antipolar orthorhombic ZrO₂ (space group Pbca) in which lanthanum and silicon substitute for 6.25% and 3.12% of the cations, respectively, and 1.56% of the oxygen sites are left empty to compensate, stress-free, one quasi-random Zr29La2SiO63 cell by r²SCAN (remark: not checked against measurements) -> E − E_Pca2_1 1.5 meV per formula unit
In/Ta-codoped Hf₀.₅Zr₀.₅O₂ in the antipolar Pbca phase, 12.5 cation% In and 12.5 cation% Ta, stress-free, one quasi-random Hf12Zr12In4Ta4O64 cell by r²SCAN (remark: not checked against measurements) -> E − E_Pca2_1 -10.5 meV per formula unit
monoclinic Hf₀.₅Zr₀.₅O₂ (P21/c) alloyed with Al and Ta at 12.5% and 12.5% of the metal sites, respectively, stress-free, one quasi-random Hf12Zr12Al4Ta4O64 cell by r²SCAN (remark: not checked against measurements) -> E − E_Pca2_1 -55.9 meV per formula unit
tetragonal (P42/nmc) ZrO₂ co-doped with Y on 6.25% and Sc on 6.25% of the cation sites, with compensating vacancies on 3.12% of the O sites, stress-free, one quasi-random Zr28Y2Sc2O62 cell by LDA (remark: the same calculation in r2SCAN+rVV10 missed its lab check; a more distorted form of the stress-free polar phase is lower) -> E − E_Pca2_1 -42.4 meV per formula unit
Al/Ta-codoped ZrO₂ in the antipolar Pbca phase, 3.12 cation% Al and 3.12 cation% Ta, stress-free, one quasi-random Zr30AlTaO64 cell by HSE06 on r2SCAN+rVV10 geometries (remark: not checked against measurements) -> E − E_Pca2_1 0.8 meV per formula unit
tetragonal (P42/nmc) ZrO2 with Sc on 12.5% of the cation sites and Nb on 12.5% of the cation sites, stress-free, one quasi-random Zr24Sc4Nb4O64 cell by HSE06 on r2SCAN+rVV10 geometries (remark: the same calculation in r2SCAN+rVV10 missed its lab check) -> E − E_Pca2_1 24.9 meV per formula unit
tetragonal P42/nmc ZrO₂ co-doped with Sc on 3.12% of cation sites and F on 1.56% of anion sites, stress-free, one quasi-random Zr31ScO63F cell by r2SCAN+rVV10 (remark: this method missed its lab check) -> E − E_Pca2_1 32.2 meV per formula unit
tetragonal (P42/nmc) HfO2 with Gd on 12.5% of the cation sites, Ge on 6.25% of the cation sites and compensating vacancies on 3.12% of the O sites, stress-free, one quasi-random Hf26Gd4Ge2O62 cell by r2SCAN+rVV10 (remark: this method missed its lab check; the tetragonal cell is distorted, and is tetragonal only on average) -> E − E_Pca2_1 -42.2 meV per formula unit
P21/c ZrO₂ co-doped with 12.5% Al and 6.25% Ge on the cation sublattice, charge-compensated by vacancies on 3.12% of O sites, stress-free, one quasi-random Zr26Al4Ge2O62 cell by r2SCAN+rVV10 (remark: not checked against measurements; the polar phase is strongly distorted) -> E − E_Pca2_1 -74.9 meV per formula unit
P21/c ZrO₂ co-doped with 3.12% Y and 3.12% Sc on the cation sublattice, charge-compensated by vacancies on 1.56% of O sites, stress-free, one quasi-random Zr30YScO63 cell by r²SCAN (remark: not checked against measurements) -> E − E_Pca2_1 -46.3 meV per formula unit
Ce-doped monoclinic (P21/c) HfO₂ with 6.25% of the cation sites substituted, the dopants filling adjacent cation planes in turn, normal to the polar phase's c axis, stress-free, Hf30Ce2O64 cell by PBEsol (remark: not checked against measurements) -> E − E_Pca2_1 -44.1 meV per formula unit
antipolar orthorhombic (Pbca) ZrO2 with Sb on 12.5% of the cation sites and compensating vacancies on 3.12% of the O sites, stress-free, one quasi-random Zr28Sb4O62 cell by LDA (remark: not checked against measurements) -> E − E_Pca2_1 10.6 meV per formula unit
antipolar orthorhombic Pbca ZrO₂ with a cadmium cation fraction of 9.38% and a compensating oxygen-vacancy concentration of 4.69% of O sites, stress-free, one quasi-random Zr29Cd3O61 cell by r2SCAN+rVV10 (remark: not checked against measurements; the polar phase is strongly distorted) -> E − E_Pca2_1 -26.2 meV per formula unit
non-polar orthorhombic (Pbcn) HfO2 with Si on 6.25% of the cation sites, with the dopants filling adjacent cation planes in turn, normal to the polar phase's c axis, stress-free, Hf30Si2O64 cell by HSE06 on r2SCAN+rVV10 geometries (remark: not checked against measurements) -> E − E_Pca2_1 -11.8 meV per formula unit
monoclinic ZrO₂ (P21/c) alloyed with Sc and Ta at 12.5% and 12.5% of the metal sites, respectively, stress-free, one quasi-random Zr24Sc4Ta4O64 cell by PBEsol (remark: not checked against measurements) -> E − E_Pca2_1 -54.5 meV per formula unit
tetragonal (P42/nmc) ZrO2 with uncompensated vacancies on 3.12% of the O sites, stress-free, Zr32O62 cell by HSE06 on r2SCAN+rVV10 geometries (remark: the same calculation in r2SCAN+rVV10 missed its lab check) -> E − E_Pca2_1 23.3 meV per formula unit
tetragonal (P42/nmc) HfO₂ co-doped with Gd on 12.5% and Ce on 6.25% of the cation sites, with compensating vacancies on 3.12% of the O sites, stress-free, one quasi-random Hf26Gd4Ce2O62 cell by r2SCAN+rVV10 (remark: this method missed its lab check; the polar phase is strongly distorted; the tetragonal cell is distorted, and is tetragonal only on average) -> E − E_Pca2_1 -12.9 meV per formula unit
P21/c ZrO₂ co-doped with 6.25% Y and 3.12% Si on the cation sublattice, charge-compensated by vacancies on 1.56% of O sites, stress-free, one quasi-random Zr29Y2SiO63 cell by PBEsol (remark: not checked against measurements) -> E − E_Pca2_1 -38.7 meV per formula unit
P21/c monoclinic phase of HfO₂ with La dopants at 6.25% of cation sites and charge-neutralizing O vacancies at 1.56% of sites, stress-free, one quasi-random Hf30La2O63 cell by LDA (remark: not checked against measurements) -> E − E_Pca2_1 -21.3 meV per formula unit
t-phase Hf₀.₅Zr₀.₅O₂ (P42/nmc) with 3.12% Mn (cation-site basis) and 1.56% compensating O vacancies (O-site basis), stress-free, one quasi-random Zr16Hf15MnO63 cell by r2SCAN+rVV10 (remark: this method missed its lab check) -> E − E_Pca2_1 39.6 meV per formula unit
P21/c monoclinic phase of HfO₂ with Ca dopants at 3.12% of cation sites and charge-neutralizing O vacancies at 1.56% of sites, stress-free, one quasi-random Hf31CaO63 cell by HSE06 on r2SCAN+rVV10 geometries (remark: not checked against measurements) -> E − E_Pca2_1 -64.5 meV per formula unit
antipolar orthorhombic (Pbca) Hf₀.₅Zr₀.₅O₂ doped with 3.12 cat.% Te, stress-free, one quasi-random Zr16Hf15TeO64 cell by PBEsol (remark: not checked against measurements) -> E − E_Pca2_1 -10.5 meV per formula unit
tetragonal polymorph of ZrO₂ (P42/nmc) with 3.12% of its cation sites taken by Lu and 3.12% by Ta, stress-free, one quasi-random Zr30LuTaO64 cell by LDA (remark: the same calculation in r2SCAN+rVV10 missed its lab check) -> E − E_Pca2_1 11.3 meV per formula unit
t-phase Hf₀.₅Zr₀.₅O₂ (P42/nmc) with 9.38% Mn (cation-site basis) and 4.69% compensating O vacancies (O-site basis), stress-free, one quasi-random Zr15Hf14Mn3O61 cell by LDA (remark: the same calculation in r2SCAN+rVV10 missed its lab check; the tetragonal cell is distorted, and is tetragonal only on average; an electronic state is unsure) -> E − E_Pca2_1 -31.3 meV per formula unit